DFT results

We ran DFT-HSE06 on Rb3YF6 (P2_1/c, No. 14) and found that its calculated least direct gap is 8.52 eV.

We ran DFT-r2SCAN on Sr2AlRuO6 (Fm-3m) and found that its volume is 11.4 Å³/atom.

We ran r2SCAN+rVV10 on BaV2Sb2 (I4/mmm, No. 139) and found that its calculated band gap is 0.00 eV.

We ran r2SCAN+rVV10 on FeOCl·H2O (Aem2, No. 39) and found that its energy above competing phases is 80 meV/atom.